| compound | case | theory | remark | E_seg relative to a substitutional site in bulk RuAl (negative if bound) [eV] |
|---|---|---|---|---|
| Ge substituting for Al at the Σ3 (111)[1-10] symmetric tilt grain boundary in CsCl-type RuAl | substituting on the most compressed Al site, one solute atom per 0.62 nm² | r2SCAN | not checked against measurements | -0.01 |